Calculated properties

Task: estimate the HSE06 + one-dimensional multiphonon theory result for a vacancy of C next to interstitial H in 4H-SiC (P63mc) (on the quasi-cubic site of C, net spin 1 μB at charge +2 and 0 μB at charge +1, in a metastable form at charge +2) (remark: one charge is never the lowest (negative U); such values missed their lab check badly, and real capture can be far faster).
Answer: σp(T = 300 K) for direct multiphonon capture of a hole at a defect of charge +1 2.7e-17 cm², σp(T = 150 K) for direct multiphonon capture of a hole at a defect of charge +1 5.2e-18 cm², σp(T = 450 K) for direct multiphonon capture of a hole at a defect of charge +1 5.3e-17 cm², nonradiative hole capture coefficient at 300 K, direct multiphonon emission, for a centre initially in charge state +1 2.5e-10 cm³/s and thermal activation energy of σp near 300 K, hole capture by the defect in charge state +1 0.05 eV

Task: estimate the HSE06 + one-dimensional multiphonon theory result for the complex formed by Pt on a lattice site and Se on a lattice site in diamond cubic Si (Fd3̄m, No. 227) (net spin moment: 0 μB for charge +2, 1 μB for charge +1) (remark: such values missed their lab check badly, and real capture can be far faster).
Answer: σp(T = 300 K) for direct multiphonon capture of a hole at a defect of charge +1 1.4e-16 cm², σp(T = 150 K) for direct multiphonon capture of a hole at a defect of charge +1 2.4e-17 cm², σp(T = 450 K) for direct multiphonon capture of a hole at a defect of charge +1 2.8e-16 cm², nonradiative hole capture coefficient at 300 K, direct multiphonon emission, for a centre initially in charge state +1 2.1e-09 cm³/s and thermal activation energy of σp near 300 K, hole capture by the defect in charge state +1 0.05 eV